DFT results

BN (F-43m), recoiling B atom, bonded to 4 N, 184-atom cell at 0 K, kicked along [-1 0.15 0.55], 46° from pointing at a bonded neighbour, on a line that passes 0.7 Å from the N atom 2.9 Å ahead by r²SCAN molecular dynamics -> maximum PKA displacement at a recoil energy of 97.2 eV 3.93 Å, maximum PKA displacement at a recoil energy of 106 eV 4.59 Å